TaCo6Si6 (10-11) surface [P6/mmm], 10.9 Å thick layer
functional: BEEF-vdW
electron work function: 5.2 eV

Ti5Ni6Al [Immm]
functional: GGA-PBEsol
electronic density of states near the Fermi level (within about 0.4 eV): 1.093 states/eV per atom

TaSi (001) surface [P2_13], 5.0 Å thick layer
functional: BEEF-vdW
electronic density of states near the Fermi level (within about 0.2 eV): 0.658 states/eV per atom

A15 Cr3Pt, rhenium substitutional on platinum (RePt), doped with 12.5% rhenium
functional: MS0
electronic density of states near the Fermi level (within about 0.4 eV): 1.220 states/eV per atom

Ge3SnSi4 [Cm]
functional: OFR2
remark: doubtful: it includes the strain energy of another functional's geometry
ΔH_mix relative to Ge3Si5 (I-42m) and Ge3Sn5 (I-42m): 26.55 meV atom⁻¹

MgTe (010) surface [Pmmn], 7.0 Å thick layer
functional: HISS+SOC
remark: doubtful: it includes the strain energy of another functional's geometry
E_surf: 0.3 J m-2

Au3In5Sn [Imm2]
functional: MACE-MPA-0 (machine-learned potential)
V/N: 25 A^3/atom

Zr2Sn [I4/mcm], neutral missing tin atom (VSn), Zr-rich case, periodic cell with 24 atoms
functional: r²SCAN+SOC
energy of formation: 1.4 eV

Au6AgIn2 [P4_2/mnm]
functional: r2SCAN meta-GGA
incompressibility: 124 GPa

ZrNb2Si2C5 [P3m1]
functional: OFR2
electronic density of states near the Fermi level (within about 0.4 eV): 0.294 states/eV per atom

PbCdZn2Se4 [I-4]
functional: HSE06 hybrid DFT
calculated electronic band gap: 1.6 eV

Mg25Sn2Te27 [R3m], dopants far apart
functional: PBEsol0
remark: doubtful: the step to a band edge, which was taken from another method's bands, may not hold here
calculated widest DOS gap near the Fermi level E_F: 2.359 eV
calculated ε(lowest unoccupied) − ε(highest occupied): 2.359 eV

TiMo2AlC2 [P63/mmc], Pb substituting for Mo, 1 in 16
functional: HSE12s
electronic density of states near the Fermi level (within about 0.4 eV): 0.368 states/eV per atom

SrCrO4 [I41/a], (001) surface, 12.3 Å film
functional: r²SCAN+rVV10
E_vac − E_CBM: 4.6 eV

TiNbMo4Ru2 (10-10) surface [R-3m], 5.1 Å thick layer
functional: HSE06 hybrid DFT
calculated electronic band gap: 0.0 eV

Ca2Ni3GaSi4 [C222], silver substitutional on nickel (AgNi) (4-fold site), 1 in every 9 substituted
functional: r2SCAN meta-GGA
ΔE_sub: 0.6 eV

Pd5Cu4 [I4/mmm], (101) surface, 10.1 Å film
functional: r²SCAN+SOC
electronic density of states near the Fermi level (within about 0.2 eV): 0.871 states/eV per atom

CaCu3Sn4O12 [Im-3], selenium substitutional on oxygen (SeO), 1 in every 24 substituted
functional: LDA+U
M_tot per cell: 6 Bohr magnetons
largest local magnetic moment (spin contribution): 0.637 Bohr magnetons

CrCo5As [P4/mmm], neutral chromium-on-arsenic antisite (CrAs), 28-site supercell
functional: GGA-PBEsol
mean outward relaxation of the nearest neighbours around the defect: -0.031 Å
max. displacement of host atoms: 0.036 Å

A15 V3Ir, magnesium substitutional on vanadium (Mg_V), 1 in every 24 substituted
functional: r²SCAN+SOC
ΔE_sub: 1.6 eV

Hg3ZnTe4 (100) surface [I-42m], 9.6 Å thick layer
functional: SevenNet-0 (machine-learned potential)
E_surf: 0.2 J m-2

WRu6Al5 (010) surface [Cmmm], 12.7 Å thick layer
functional: r2SCAN meta-GGA
electron work function: 4.7 eV

ScI3 [R-3]
functional: rVV10
V/N: 38 A^3/atom

CuBC4N4 [P-43m], Co substituting for B, 1 in 4
functional: HSE06 hybrid DFT
calculated widest DOS gap near the Fermi level E_F: 1.988 eV
calculated ε(lowest unoccupied) − ε(highest occupied): 1.351 eV
M_tot per cell: 2 Bohr magnetons
largest local magnetic moment (spin contribution): 1.709 Bohr magnetons